MnNi3Ga2 (space group P-3m1), -1.5% biaxial strain in the (0001) plane / AM05 / DOS within ~0.2 eV of EF: 0.588 states/eV per atom / near-EF spin polarization: -23.44 % / largest atomic spin magnetic moment: 3.277 μ_B
Ti2TaMo3 (space group Cmmm) / vdW-DF-C09 / DOS within ~0.2 eV of EF: 1.473 states/eV per atom